First-principles data

MACE-MPA-0 (machine-learned potential) predicts that the point defect Ag_Hg (site 1 of 2) in tetragonal LiHg2AlSe4 (space group I-4) (1 in 10) has a substitutional energy of 0.28 eV.
r2SCAN predicts that the point defect V_Si (q = 0) (site 7 of 14) in rhombohedral SnGeSi14 (space group R3m) (48-atom cell, from the pure elements) (remark: doubtful) has an E_form of 3.81 eV.
HSE06 predicts that the point defect Au_Pd (q = 0) in monoclinic PdAu (space group C2/m) (36-atom cell, Au-rich) (remark: doubtful: it includes the strain energy of another functional's geometry) has an E_form of -0.23 eV.
HSE06 predicts that the point defect Li_Cu in orthorhombic Ti5Cu (space group Cmmm) (1 in 6) has a substitutional energy of 1.19 eV.
AM05 gives the point defect V_Si (q = 0) (site 8 of 8) in monoclinic Si2CGe (space group Pm) (32-atom cell) a density of states N(E) averaged over approximately E_F ± 0.4 eV of 0.153 states/eV per atom.
r2SCAN predicts that the (110) surface of Fr3Bi (space group Fm-3m) (6.6 Å film) has a mean distance to the closest neighbouring atom of 4.024 Å, a slab thickness between the outermost nuclei of 4.225 Å and a min. internuclear distance of 3.993 Å.
rVV10 gives a 2D form of monoclinic MgAu2F8 (space group C2/m) (1 layer) a calculated direct gap E_g,dir of 1.784 eV.
r2SCAN gives tetragonal TiNb2Ge2 (space group P4/mbm) a density of states N(E) averaged over approximately E_F ± 0.2 eV of 0.310 states/eV per atom.
PBEsol predicts that BeZnHg3Te5 (space group Pm) has a V/N of 30.7 Å³ per atom.
PET-MAD-S 1.6 (machine-learned potential) predicts that hexagonal Y2Ir3Ga (space group P6_3/mmc) has an arithmetic mean of the Voigt and Reuss shear moduli of 67.15 GPa, an aggregate Young's modulus Y (VRH) of 176.4 GPa, a c11 of 274.5 GPa, a c12 of 99.20 GPa, a c13 of 97.64 GPa and a c33 of 279.8 GPa.
HSE06 gives trigonal CV2 (space group P-3m1) a density of states N(E) averaged over approximately E_F ± 0.4 eV of 0.343 states/eV per atom.
HSE06 gives the (100) face of orthorhombic Zr2AlSi2 (space group Immm) (5.8 Å film) a density of states N(E) averaged over approximately E_F ± 0.2 eV of 0.507 states/eV per atom.